Formula & Space group & Method & Remark & Piezo constant e11 [C/m²] & Piezo constant e14 [C/m²] & Piezo constant e15 [C/m²] & Piezo constant e22 [C/m²] & Piezo constant e31 [C/m²] & Piezo constant e33 [C/m²] \\
\hline
Mg2HfSnO6 & R3 & DFT-r2SCAN & signs depend on the cell's orientation & -0.01 & -0.04 & 0.29 & 0.24 & -0.53 & -0.47 \\